Within DFT (r2SCAN), NaHg (space group Pm-3m) is found to have a net magnetization of 0.0 μB per atom.
Sc2Te2ICl (space group P2_1/m) was studied in r²SCAN+D4, where its net magnetization equals 0.0 μB per atom.